First-principles data

## O-covered Mo(110) under a strain of +2%
the mean of r2SCAN and BEEF-vdW results
E_ads(O) at 1/4 ML: -4.30 eV
O adsorption energy (θ = 1/4 → 1/2 ML): -4.02 eV
differential O adsorption energy from 1/2 to 1 ML: -3.50 eV
work function at 1/4 ML relative to the clean surface: 0.022 eV
surface-normal vibrational wavenumber of O at 1/4 ML: 468 cm^-1
energy of interchanging the first and second layers of the O-covered surface: 0.00 eV atom⁻¹

## O-covered Lu(0001) under a strain of +3%
r2SCAN (VASP, free layers: 2, layers: 4, spin orbit: False) results
E_ads(O) at 1/4 ML: -6.79 eV
O adsorption energy (θ = 1/4 → 1/2 ML): -6.61 eV
differential O adsorption energy from 1/2 to 1 ML: -6.47 eV
work function at 1/4 ML relative to the clean surface: 0.02 eV

## O on Pt/Ir/Pt(111) (ε = -1.5%)
the mean of r2SCAN and BEEF-vdW results
E_ads(O) at 1/4 ML: -0.855 eV
O adsorption energy (θ = 1/4 → 1/2 ML): -0.352 eV
energy of interchanging the first and second layers of the O-covered surface: -0.23 eV atom⁻¹

## O on Be/Cu/Be(0001) (ε = +6.7%)
PET-MAD (a learned potential) results
E_ads(O) at 1/4 ML: -5.38 eV
O adsorption energy (θ = 1/4 → 1/2 ML): -6.17 eV
differential O adsorption energy from 1/2 to 1 ML: -5.72 eV
surface-normal vibrational wavenumber of O at 1/4 ML: 410 cm^-1

## O adsorbed on monolayer Ni on Cu/Ru(0001) under -4.9% strain
r2SCAN (our DFT code) results
E_ads(O) at 1/4 ML: -2.82 eV
O adsorption energy (θ = 1/4 → 1/2 ML): -2.12 eV
differential O adsorption energy from 1/2 to 1 ML: -0.723 eV
surface-normal vibrational wavenumber of O at 1/4 ML: 477 cm^-1

## O on Al/Ag/Al(111) (ε = +7%)
PET-MAD (a learned potential) results
E_ads(O) at 1/4 ML: -5.27 eV
O adsorption energy (θ = 1/4 → 1/2 ML): -5.91 eV
differential O adsorption energy from 1/2 to 1 ML: -6.69 eV
surface-normal vibrational wavenumber of O at 1/4 ML: 360 cm^-1

## atomic oxygen on the Tc monolayer supported on Re/Au(111)
PET-MAD (a learned potential) results
E_ads(O) at 1/4 ML: -5.01 eV
O adsorption energy (θ = 1/4 → 1/2 ML): -4.56 eV
differential O adsorption energy from 1/2 to 1 ML: -3.97 eV
surface-normal vibrational wavenumber of O at 1/4 ML: 521 cm^-1

## O-covered Pd(111) under a strain of -4%
r2SCAN (VASP, four layers) results
E_ads(O) at 1/4 ML: -1.23 eV
work function at 1/4 ML relative to the clean surface: 0.51 eV

## O on Al/Re/Al(111) (ε = -4.8%)
PET-MAD (a learned potential) results
E_ads(O) at 1/4 ML: -5.48 eV
O adsorption energy (θ = 1/4 → 1/2 ML): -5.20 eV
differential O adsorption energy from 1/2 to 1 ML: -6.05 eV
surface-normal vibrational wavenumber of O at 1/4 ML: 430 cm^-1

## oxygen on two atomic layers of copper supported on the (111) face of nickel (strain +1.7%)
PET-MAD (a learned potential) results
E_ads(O) at 1/4 ML: -2.61 eV
O adsorption energy (θ = 1/4 → 1/2 ML): -1.13 eV
differential O adsorption energy from 1/2 to 1 ML: 0.594 eV
surface-normal vibrational wavenumber of O at 1/4 ML: 491 cm^-1

## O on Re/Ir/Re(0001) (ε = +6%)
the mean of r2SCAN and BEEF-vdW results
E_ads(O) at 1/4 ML: -3.88 eV
O adsorption energy (θ = 1/4 → 1/2 ML): -3.63 eV
differential O adsorption energy from 1/2 to 1 ML: -3.31 eV
work function at 1/4 ML relative to the clean surface: 0.017 eV
surface-normal vibrational wavenumber of O at 1/4 ML: 470 cm^-1
energy of interchanging the first and second layers of the O-covered surface: 0.42 eV atom⁻¹

## adsorbed oxygen on a single-layer Mo skin on Tc(0001)
the mean of r2SCAN and BEEF-vdW results
E_ads(O) at 1/4 ML: -4.37 eV
surface-normal vibrational wavenumber of O at 1/4 ML: 523 cm^-1
energy of interchanging the first and second layers of the O-covered surface: 0.25 eV atom⁻¹

## oxygen on a monolayer of Re on Os on Pt(111) at +2% strain
the mean of r2SCAN and BEEF-vdW results
E_ads(O) at 1/4 ML: -3.72 eV
O adsorption energy (θ = 1/4 → 1/2 ML): -3.60 eV
differential O adsorption energy from 1/2 to 1 ML: -3.28 eV
work function at 1/4 ML relative to the clean surface: -0.10 eV
energy of interchanging the first and second layers of the O-covered surface: 0.18 eV atom⁻¹

## oxygen on Al(111) at -4.8% strain
BEEF-vdW (VASP, free layers: 2, k points: 12, layers: 4) results
E_ads(O) at 1/4 ML: -4.20 eV
O adsorption energy (θ = 1/4 → 1/2 ML): -4.16 eV
differential O adsorption energy from 1/2 to 1 ML: -4.36 eV
work function at 1/4 ML relative to the clean surface: 0.12 eV

## O adsorbed on monolayer Al on Re/Rh(111) under -2.5% strain
PET-MAD (a learned potential) results
E_ads(O) at 1/4 ML: -5.36 eV
O adsorption energy (θ = 1/4 → 1/2 ML): -5.12 eV
differential O adsorption energy from 1/2 to 1 ML: -5.60 eV
surface-normal vibrational wavenumber of O at 1/4 ML: 513 cm^-1

## adsorbed oxygen on a single-layer Tc skin on Ru(0001)
HSE06 (VASP) results
E_ads(O) at 1/4 ML: -3.59 eV
work function at 1/4 ML relative to the clean surface: 0.11 eV

## O-covered Fe(110) under a strain of -4.5%
r2SCAN (our DFT code, free layers: 2, k points: 12, layers: 4) results
E_ads(O) at 1/4 ML: -3.56 eV
O adsorption energy (θ = 1/4 → 1/2 ML): -1.97 eV
differential O adsorption energy from 1/2 to 1 ML: -1.20 eV
work function at 1/4 ML relative to the clean surface: 0.07 eV

## O-covered Be(0001) under a strain of +3%
r2SCAN (VASP) results
E_ads(O) at 1/4 ML: -4.13 eV
O adsorption energy (θ = 1/4 → 1/2 ML): -4.32 eV
differential O adsorption energy from 1/2 to 1 ML: -3.51 eV

## O/Nb(1 ML)/Os/Nb(110) system
PET-MAD (a learned potential) results
E_ads(O) at 1/4 ML: -6.32 eV
O adsorption energy (θ = 1/4 → 1/2 ML): -5.71 eV
differential O adsorption energy from 1/2 to 1 ML: -4.96 eV
surface-normal vibrational wavenumber of O at 1/4 ML: 504 cm^-1

## O/Os(0001)
the mean of r2SCAN and BEEF-vdW results
E_ads(O) at 1/4 ML: -2.55 eV
O adsorption energy (θ = 1/4 → 1/2 ML): -2.06 eV
differential O adsorption energy from 1/2 to 1 ML: -1.43 eV
work function at 1/4 ML relative to the clean surface: 0.012 eV
surface-normal vibrational wavenumber of O at 1/4 ML: 507 cm^-1
energy of interchanging the first and second layers of the O-covered surface: 0.00 eV atom⁻¹

## adsorbed oxygen on a single-layer Cd skin on Ir(111) (slab strained by +7%)
the mean of r2SCAN and BEEF-vdW results
E_ads(O) at 1/4 ML: -0.922 eV
O adsorption energy (θ = 1/4 → 1/2 ML): -0.32 eV
differential O adsorption energy from 1/2 to 1 ML: 1.28 eV
work function at 1/4 ML relative to the clean surface: 1.18 eV
surface-normal vibrational wavenumber of O at 1/4 ML: 408 cm^-1
energy of interchanging the first and second layers of the O-covered surface: 0.25 eV atom⁻¹

## O/Co(0001)
BEEF-vdW (VASP) results
E_ads(O) at 1/4 ML: -2.58 eV
O adsorption energy (θ = 1/4 → 1/2 ML): -1.56 eV
work function at 1/4 ML relative to the clean surface: 0.69 eV
surface-normal vibrational wavenumber of O at 1/4 ML: 494 cm^-1

## adsorbed oxygen on a single-layer Co skin on Cu(111)
the mean of r2SCAN and BEEF-vdW results
E_ads(O) at 1/4 ML: -2.97 eV
O adsorption energy (θ = 1/4 → 1/2 ML): -2.03 eV
differential O adsorption energy from 1/2 to 1 ML: -1.64 eV
work function at 1/4 ML relative to the clean surface: 0.18 eV
surface-normal vibrational wavenumber of O at 1/4 ML: 463 cm^-1
energy of interchanging the first and second layers of the O-covered surface: 0.57 eV atom⁻¹

## O on Os/Ru/Os(0001) (ε = -1.3%)
r2SCAN (VASP) results
E_ads(O) at 1/4 ML: -2.55 eV
O adsorption energy (θ = 1/4 → 1/2 ML): -2.18 eV
work function at 1/4 ML relative to the clean surface: 0.07 eV
surface-normal vibrational wavenumber of O at 1/4 ML: 528 cm^-1